{"formula": "a-Nb0.37Al0.35La0.28O1.87", "xc": "r²SCAN+rVV10", "remark": "a learned potential made the glass; this method failed its lab check; its conductivities tend to be low", "Allen–Feldman thermal conductivity κ_AF at T = 600 K [W m⁻¹ K⁻¹]": 0.942}
{"formula": "amorphous Ta70Ge16Pb9Ti5 oxide", "xc": "r²SCAN+rVV10", "remark": "a learned potential made the glass", "density (d) [g/cm³]": 7.024, "Young's modulus (Y) [GPa]": 86.614, "mean number of nearest neighbours around a cation": 5.505, "average bond distance [Å]": 2.009, "formation energy [eV/atom]": -2.765}
{"formula": "amorphous boron-nitrogen-hydrogen (63 at.% B, 7 at.% N and 30 at.% H, mass density 1.746 g cm⁻³)", "xc": "r²SCAN+rVV10", "remark": "a learned potential made the glass", "Young's modulus (Y) [GPa]": 132.058, "average number of nearest neighbors per atom": 5.521, "average bond distance [Å]": 1.746, "formation energy [eV/atom]": -0.074, "scalar pressure [GPa]": 2.017}
{"formula": "a-Ge0.28Si0.1As0.1Se0.52", "xc": "r²SCAN+rVV10", "remark": "a learned potential made the glass; this method failed its lab check; its conductivities tend to be low", "Allen–Feldman thermal conductivity κ_AF at T = 100 K [W m⁻¹ K⁻¹]": 0.142, "Allen–Feldman thermal conductivity κ_AF at T = 150 K [W m⁻¹ K⁻¹]": 0.152, "Allen–Feldman thermal conductivity κ_AF at T = 200 K [W m⁻¹ K⁻¹]": 0.156, "Allen–Feldman thermal conductivity κ_AF at T = 250 K [W m⁻¹ K⁻¹]": 0.158, "Allen–Feldman thermal conductivity κ_AF at T = 400 K [W m⁻¹ K⁻¹]": 0.161, "Allen–Feldman thermal conductivity κ_AF at T = 500 K [W m⁻¹ K⁻¹]": 0.162}
{"formula": "a-Hf0.67Si0.27Zr0.06O2", "xc": "r²SCAN+rVV10", "remark": "a learned potential made the glass; this method failed its lab check; its conductivities tend to be low", "Allen–Feldman thermal conductivity κ_AF at T = 600 K [W m⁻¹ K⁻¹]": 0.814}
{"formula": "a-La–Si–O (18.2 at.% La, 18.2 at.% Si and 63.6 at.% O)", "case": "Pt_{Si} center", "xc": "HSE06 hybrid DFT", "remark": "this method failed its lab check; a learned potential made the glass", "σ of ε(-2/-4) − E_VBM over sites [eV]": 0.34}
{"formula": "a-La–Al–O (20 at.% La, 20 at.% Al and 60 at.% O)", "case": "Nb_{Al} center, average over sites", "xc": "HSE06 hybrid DFT", "remark": "this method missed its lab check; a learned potential made the glass; only 2 of 6 sites gave a value", "vertical charge transition level above the VBM, charge +1 to 0 [eV]": 5.12, "vertical charge transition level below the CBM, charge +1 to 0 [eV]": 0.22, "vertical charge transition level above the VBM, charge 0 to -1 [eV]": 5.48, "vertical charge transition level below the CBM, charge 0 to -1 [eV]": -0.23}
{"formula": "a-Ta–O (28.6 at.% Ta and 71.4 at.% O)", "case": "V_{O} center, average over sites", "xc": "HSE06 hybrid DFT", "remark": "this method failed its lab check; a learned potential made the glass", "trap level E_t − E_v (-/2-) [eV]": 4.67, "trap depth E_c − E_t (-/2-) [eV]": 0.21, "trap level E_t − E_v (2+/0) [eV]": 4.29, "trap depth E_c − E_t (2+/0) [eV]": 0.60, "trap level E_t − E_v (+/-) [eV]": 4.44, "trap depth E_c − E_t (+/-) [eV]": 0.45}